First-principles data

compound	system	theory	remark	shortest F_ads–Y_surf bond distance [angstrom]	shortest C_ads–Y_surf bond distance [angstrom]	shortest C_ads–O_surf bond distance [angstrom]	maximum change in C–C bond length upon adsorption [angstrom]	largest adsorption-induced change in C-F bond length [angstrom]
hexafluorobutadiene adsorbed on fluorinated bixbyite Y2O3(111), with 3.1 bridging F per nm²	coverage 0.52 per nm², intact	r2SCAN+rVV10	at best metastable, as a reacted form is lower in r2SCAN+rVV10	2.38	2.55	1.31	0.185	0.175